DFT results

At the HSE06 level, a Fe5Co2Pt2Ni(110) slab (P4mm, No. 99) (7.6 Å thick layer) shows a WF of 4.68 eV. At the optB88-vdW level, the (100) surface of TaNi4Ga (C2/m) (4.2 Å film) shows a WF of 4.43 eV. According to vdW-DF-cx, a rhenium trioxide(10-10) slab (P6/mmm, No. 191) (12.3 Å thick layer) has a WF of 6.50 eV. In the lab, ReO3 (Pm-3m) shows a work function of 6.75 eV (film, polycrystalline). According to HSE06, a SrPt2GaAl(100) slab (I-4m2, No. 119) (10.5 Å thick layer) has a WF of 3.64 eV. According to r²SCAN, a Hf2Zr3C5(100) slab (C2/m, No. 12) (14.2 Å thick layer) has a WF of 3.58 eV. According to PBEsol, a Nb5VW4(101) slab (P4/mmm, No. 123) (12.5 Å thick layer) has a WF of 3.92 eV. At the HSE06 level, a film, in (11-20) orientation, of LaYCu2Si2 (ca. 8 Å thick, in the ordered crystal's own setting, outermost Cu sites occupied by Au) shows a WF of 3.60 eV. According to HSE12s, the (10-10) surface of MnAl6Si2 (P-62m) (5.9 Å film) (remark: doubtful) has a WF of 4.20 eV. At the PBEsol level, a PtPdZn4(100) slab (C2/m, No. 12) (12.2 Å thick layer) shows a WF of 3.97 eV. At the LDA level, the (10-10) surface of Y3RuGa3Ge2 (P-62m) (17.9 Å film) shows a WF of 3.38 eV. At the HISS level, a film, in (101) orientation, of PdAuAl4 (roughly 14 Å in thickness, a {111} face of the cubic parent, outermost aluminum substituted with indium) shows a WF of 3.93 eV. According to LDA, the (11-20) surface of ZrTiB4 (P6/mmm) (9.3 Å film) has a WF of 4.48 eV. According to r²SCAN, a MgSc4PdCu2(11-20) slab (R-3m, No. 166) (7.0 Å thick layer) has a WF of 3.67 eV. At the HISS level, a Ta4CoSi(101) slab (P4/mcc, No. 124) (3.9 Å thick layer) shows a WF of 4.31 eV. According to PBEsol, a CaFeNiAs2(100) slab (I-4m2, No. 119) (4.0 Å thick layer) (remark: not the ground state; doubtful: this method may have relaxed the cell to another structure than the given one) has a WF of 4.72 eV. At the r2SCAN+SOC level, a Hf4Ru5Sn(110) slab (P4/mmm, No. 123) (9.1 Å thick layer) shows a WF of 4.43 eV. According to PBEsol, a MgSn2Sb2(100) slab (Cmc21, No. 36) (9.5 Å thick layer) has a WF of 3.95 eV. At the PBEsol level, a Ba2Pt2Al(10-10) slab (R-3m, No. 166) (5.0 Å thick layer) (remark: doubtful: the cells may differ in a second way, such as a distortion that only some of them made, so their differences needn't come from the stated change) shows a WF of 2.68 eV. At the r2SCAN+SOC level, a TiNbVIr(110) slab (F-43m, No. 216) (6.5 Å thick layer) shows a WF of 4.46 eV. At the optB88-vdW level, a TaNb2W3(110) slab (P4/mmm, No. 123) (9.1 Å thick layer) shows a WF of 4.92 eV. At the PBEsol level, a TiMoSi(10-10) slab (P-62m, No. 189) (5.9 Å thick layer) shows a WF of 4.27 eV. According to BLYP, a V5Ge(100) slab (Cmmm, No. 65) (10.3 Å thick layer) has a WF of 3.99 eV. At the PBEsol level, a TiMnRuSn(110) slab (F-43m, No. 216) (8.7 Å thick layer) shows a WF of 4.42 eV. At the HSE06 level, a Hf6CN5(010) slab (Cmmm, No. 65) (6.8 Å thick layer) (remark: doubtful) shows a WF of 1.97 eV.